Simulation summary

triclinic Mg₂Hg₄Te₃Se₃ in #1; hybrid DFT (HSE06); mean nearest-neighbour (NN) distance of selenium for a coordination number of 4: 2.671 Å
monoclinic Zr₂P₂O in #12; DFT (PBEsol); average volume per atom: 18.1 Å³ per atom
cubic Li₂CdIn in #216, lattice fixed to that of Li₂IrIn; DFT (r2SCAN); mean NN distance: 2.712 Å; avg. NN distance at the Cd site (8 neighbors): 2.712 Å
trigonal SnNbS₃Se in #156; r²SCAN+rVV10; density ρ: 4.862 g/cm3; mean NN distance: 2.549 Å; a: 3.572 Å; c lattice constant: 11.96 Å; avg. NN distance at the Nb site (6 neighbors): 2.516 Å
tetragonal Ba₂Sc₂O₅ in #123; CHGNet 0.3.0 (machine-learned potential); wavenumber of the lowest-lying optical phonon at the Brillouin zone centre (negative if imaginary): 70.54 cm-1
trigonal RbHgInBr₆ in #149, lattice fixed to that of CsHgInBr₆; TASK (remark: doubtful: a control may not isolate what it is meant to, or may not be quite as described); theoretical minimum direct energy gap: 3.307 eV
tetragonal NaMgTlF₄ in #107; mBEEF; theoretical minimum direct energy gap: 4.198 eV
tetragonal TaAsP in #129; PET-OMat-S (machine-learned potential); formation enthalpy: -0.43 eV/atom